1. ZnC4H4Se4 in C2: DFT (PBEsol) formation energy from the elements 0.08 eV per atom
2. YHfB4 in Pmmm: DFT (PBEsol) formation energy from the elements -0.84 eV per atom
3. In3MgBa in I-4m2: rSCAN (remark: doubtful: it includes the strain energy of another functional's geometry) formation energy from the elements -0.49 eV per atom
4. calcium carbonate in Imm2: r2SCAN meta-GGA formation energy from the elements -2.41 eV per atom [measured: CaCO3 (marble (calcite), R-3c): formation enthalpy = -1207 kJ/mol, or -2.502 eV/atom (298 K)]
5. Au3AgLi4S4 in C2/m: r2SCAN meta-GGA formation energy from the elements -0.83 eV per atom
6. Y2CaGeO6 in R-3: HSE06 hybrid DFT formation energy from the elements -2.94 eV per atom
7. ScBr2I in Cmcm: DFT (PBEsol) formation energy from the elements -1.69 eV per atom
8. Ni6NbGe in P-6m2: HSE06 hybrid DFT (remark: doubtful: it includes the strain energy of another functional's geometry) formation energy from the elements -0.16 eV per atom
9. Al2InB2As5 in Imm2: r2SCAN meta-GGA formation energy from the elements -0.19 eV per atom
10. PdPtTi4 in P4/mmm: PET-OMat-S (machine-learned potential) formation energy from the elements -0.58 eV per atom
11. Zn4Li4AsP3 in Cm: DFT (PBEsol) formation energy from the elements -0.52 eV per atom
12. BiCdInCl6 in P312: PET-OMAD-S (machine-learned potential) formation energy from the elements -1.01 eV per atom
13. Sc6As3TeSe2 in C2/m: r2SCAN meta-GGA formation energy from the elements -1.69 eV per atom
14. Cu3Mg2Ca in P4/mmm: DFT (PBEsol) formation energy from the elements -0.02 eV per atom
15. CdHfN2 in R-3m: LAK (remark: doubtful: it includes the strain energy of another functional's geometry) formation energy from the elements -0.91 eV per atom
16. Cu2ScY in Fm-3m: r2SCAN meta-GGA formation energy from the elements -0.24 eV per atom